Calculated properties

Al2O3/GaN(0001) stack, Ga atom (bonded to 3 N at 1.91 to 1.93 Å and 1 F at 1.91 Å; bonded to the added F; 1.1 Å into the GaN from the interface at the Ga face (0001) of GaN) at an O vacancy with added 2 F (charge 0; 0.7 Å into the amorphous Al2O3 from the interface at the Ga face (0001) of GaN) in a stack
functional: r²SCAN ΔSCF on HSE06 geometries
remark: atoms' shifts narrowly missed their lab check; one small model of the interface; the glass has partly ordered
Ga 2p XPS chemical shift relative to the average binding energy inside defect-free GaN: 0.54 eV

NH3* + F* -> NH2* + HF* on Si/Ti-terminated Ti5Si3 (0001)
functional: rev-vdW-DF2
remark: the program warned about an electronic state
r(N···H) of the scissile bond in the transition structure: 2.29 Å
H···F distance in the TS geometry (bond making): 0.95 Å
ν‡ (magnitude of the imaginary frequency, fixed slab): 375 cm-1
Q_ads^TS (Bader, net): -0.73 e
ZPE(TS) − ZPE(reactant state): -0.14 eV